DFT results

According to LAK, Cs3RbWSeO6 in P3 (remark: doubtful: it includes the strain energy of another functional's geometry) has an excess enthalpy over a mechanical mixture of P3 Cs4WSeO6 and P3 Rb4WSeO6 of 0.530 meV/atom.